crystal  symmetry  system  theory  result
Hf2TaReS4Se4  C2/m  -  vdW-DF  density of states within about 0.4 eV of the Fermi energy 0.498 states/eV per atom
Li-Hf-Zn-In compound Li4Hf2ZnIn5  I4/mmm  -  r²SCAN  density of states within about 0.4 eV of the Fermi energy 0.342 states/eV per atom; highest Γ-point phonon frequency of the simulation cell 371.5 cm-1; ΔH_mix relative to Li2HfZn3 (P4/mmm) and Li2HfIn3 (P4/mmm) 4.580 meV/atom
Zr-Ti-Al compound ZrTiAl2  P4/mmm  -  GGA-PBEsol  density of states within about 0.4 eV of the Fermi energy 0.806 states/eV per atom; highest Γ-point phonon frequency of the simulation cell 314.4 cm-1
Rh-Au compound RhAu3  Pm-3m  -  r²SCAN  density of states within about 0.4 eV of the Fermi energy 0.941 states/eV per atom; Voigt–Reuss–Hill shear modulus 22.48 GPa; Young's modulus E in the Hill approximation 64.70 GPa; highest Γ-point phonon frequency of the simulation cell 172.1 cm-1; alloy formation energy referenced to the Fm-3m phases of gold and rhodium 162.2 meV/atom; Poisson's ratio νH in the Hill approximation 0.439
Nb-Sn-Pb compound Nb10SnPb  C2/m  -1.5% uniaxial strain along [100]  r²SCAN  density of states within about 0.4 eV of the Fermi energy 0.788 states/eV per atom; strain energy 1.684 meV/atom; stress along the uniaxial loading direction (positive for tension) -2.030 GPa
Pd-Cu-Au-Zn compound Pd6CuAu2Zn3  Cmmm  -  BLYP  density of states within about 0.4 eV of the Fermi energy 0.268 states/eV per atom
In3B4P6As  R3m  -  LDA  density of states within about 0.4 eV of the Fermi energy 0.146 states/eV per atom
TaNbPd4  C2/m  -  rVV10  density of states within about 0.4 eV of the Fermi energy 0.630 states/eV per atom
lead tin mercury telluride (Pb2Sn3HgTe6)  Cm  -  r²SCAN+SOC  density of states within about 0.4 eV of the Fermi energy 0.299 states/eV per atom
Pd3AgAuSn  Pm  -  HSE  density of states within about 0.4 eV of the Fermi energy 0.244 states/eV per atom; ΔH_mix relative to Pd3Ag2Sn (Cmmm) and Pd3Au2Sn (Cmmm) -4.830 meV/atom
Nb-Pt-Zn compound Nb2Pt3Zn  P4/mmm  -  r²SCAN  density of states within about 0.4 eV of the Fermi energy 0.445 states/eV per atom; highest Γ-point phonon frequency of the simulation cell 238.9 cm-1
Mo-W-Fe compound MoWFe8  Cmmm  -  LDA  density of states within about 0.4 eV of the Fermi energy 0.923 states/eV per atom; near-EF spin polarization 11.40 %; maximum local spin moment 2.407 Bohr magnetons